Computed values

At the HSE06 level, NbCoGe (P6_3mc, No. 186) shows a lowest optical-branch frequency at the BZ center (negative for an imaginary mode) of 138.9 cm^-1.